* Cd2Zn2TeSe3 in C2: r2SCAN+rVV10 largest principal value of the r2SCAN BTE lattice thermal conductivity tensor at 300 K 4.95 W/mK
* monoclinic Ca3Te2S in C2/c: r2SCAN+rVV10 largest principal value of the r2SCAN BTE lattice thermal conductivity tensor at 300 K 2.51 W/mK
* triclinic GaAgGeS4 in P1: r²SCAN largest principal value of the r2SCAN BTE lattice thermal conductivity tensor at 300 K 0.45 W/mK
* orthorhombic ZnCd2Se2S in Cmc21: r2SCAN+rVV10 largest principal value of the r2SCAN BTE lattice thermal conductivity tensor at 300 K 5.18 W/mK